Calculated properties

Crystal  Space group  System  Functional  Remark  Result  experiment
GeSi5N8  R-3m  C substituting for N (next to 4 Si), 1 in 16  r²SCAN  -  net spin moment of the cell 0.999 μB; largest spin moment on one atom 0.345 μB  -
orthorhombic HfPtSi2  Pmc21  (010)-oriented surface, 13.6 Å film  GGA-PBE  doubtful: it includes the strain energy of another functional's geometry  surface energy 2.4 J/m²  -
tetragonal Ge2CO2  I-4m2  neutral carbon vacancy defect, 25-atom cell  PBE+D3(BJ)  -  mean outward shift of the defect site's first shell of neighbours -0.088 Å; largest shift of a host atom 0.274 Å  -
monoclinic BiSb3S6  Cm  -  LDA  -  computed band gap 0.2 eV  -
monoclinic ZrTiS2Se2  Pm  -  PBE+D3(BJ)  -  mean spacing of the layers 5.782 Å  -
WS2  -  Br substituting for S in a sheet, 1 in 24  GGA-PBEsol  -  lattice constant a 3.148 Å; height between the outermost atoms 3.466 Å; mean distance from the doped site to its 3 nearest neighbours 2.647 Å; change in area per atom 0.155 %  -
hexagonal Ga3PAs2  P63mc  (10-10)-oriented surface, 10.2 Å film  GGA-PBEsol  -  ionization potential 4.9 eV  -
rhombohedral ordered Ga0.5Al0.5N  R3m  (11-20)-oriented surface, 4.7 Å film  r²SCAN  -  ionization potential 5.5 eV  -
rhombohedral Y3Pd4  R-3  gold-on-palladium substitution (site 2 of 3), 1 in 16  optB88-vdW  doubtful: it includes the strain energy of another functional's geometry  substitution energy 0.2 eV  -
rhombohedral CdHfCl6  R3  -  GGA-PBE  doubtful  hole mass (harmonic mean over directions) 2.095 m_e  -
monoclinic Cu2CdSnO4  C2/m  (010)-oriented surface, 8.1 Å film  optB88-vdW  -  electron affinity 4.9 eV  -
Zr2CSn MAX phase  -  chlorine-on-carbon substitution, 1 in 8  GGA-PBEsol  -  density of states within about 0.4 eV of the Fermi level 0.382 states/eV per atom  -
Al5GaAs6  P31m  (10-10) surface, 18.2 Å film  HSE06@PBE  -  computed smallest direct gap 2.245 eV  -
cubic Zr3Tl  Pm-3n  gallium-on-thallium substitution, 1 in 8  GGA-PBEsol  -  lattice constant a 5.567 Å; mean distance from the doped site to its 12 nearest neighbours 3.058 Å; change in volume per atom -0.931 %  -
beta-cristobalite silicon dioxide  I-42d  (110)-oriented surface, 12.5 Å film  PBE0@PBE  -  ionization potential 10.0 eV  SiO2 (amorphous): ionisation energy 9.4 eV
half-Heusler ZrPdSn  -  indium-on-tin substitution, 1 in 8  r²SCAN  -  lattice constant a 6.362 Å; mean distance from the doped site to its 4 nearest neighbours 2.772 Å; change in volume per atom 0.238 %  -
rhombohedral AlBP2  R3m  neutral lithium at an interstitial site, 28-atom cell  GGA-PBEsol  -  largest shift of a host atom 0.085 Å  -
trigonal ordered In0.5Ga0.5Sb  P3m1  -  PET-OMat-S (machine-learned potential)  -  bulk modulus 39 GPa  -
tetragonal KNaMg2As2  P4mm  neutral potassium vacancy defect, 24-atom cell, from the pure elements  GGA-PBEsol  -  formation energy 2.1 eV  -
trigonal Mn2P2As3Cl3  P31m  -  GGA-PBEsol  doubtful: it includes the strain energy of another functional's geometry  formation energy -0.3 eV per atom  -
WTiIr2O8  Immm  -  r²SCAN  -  computed band gap 0.0 eV  -
Cd3ZnSeS3  Pmm2  As substituting for S (next to 3 Cd and 1 Zn), 1 in 12  GGA-PBE  -  substitution energy 2.2 eV  -
tetragonal CoAg  P4/mmm  -  WC  -  net magnetic moment 0.9 μB per atom  -
Ni3Fe  -  (111)-oriented film, about 8 Å thick, with Pt for the outermost Ni  revPBE  -  net magnetic moment 1.1 μB per atom  -
rhombohedral aluminium oxide (Al2O3)  R3m  (11-20)-oriented surface, 7.5 Å film  GGA-PBEsol  -  surface energy 1.7 J/m²  Al2O3 (phase not stated): mean surface energy 0.905 J/m² (face)
tetragonal copper(II) oxide (CuO)  P42/mmc  (101)-oriented surface, 5.1 Å film  PBEsol+D3(BJ)  -  density of states within about 0.2 eV of the Fermi level 0.720 states/eV per atom  -
orthorhombic CuAuTe  Cmcm  (010)-oriented surface, 8.9 Å film  GGA-PBEsol  -  mean distance to the nearest neighbour 2.554 Å; distance between the film's outermost nuclei 8.069 Å; shortest distance between two atoms 2.478 Å  -
LiFeAs  P4/nmm  (100) surface, 7.6 Å film  revPBE  -  net magnetic moment 0.6 μB per atom  -
LaCu2In  -  (110)-oriented film, about 7 Å thick  r²SCAN  -  work function 3.2 eV  -
trigonal TiSnS4  P-3m1  -  B3LYP  -  computed widest gap near the Fermi level 1.423 eV; computed gap between filled and empty levels 1.423 eV  -
orthorhombic ThFe2CSi  Cmcm  (100)-oriented surface, 3.9 Å film  GGA-PBEsol  -  work function 4.1 eV  -
orthorhombic ordered Ta0.5Nb0.5P  Imm2  (100)-oriented surface, 9.9 Å film  r²SCAN  -  computed band gap 0.0 eV  -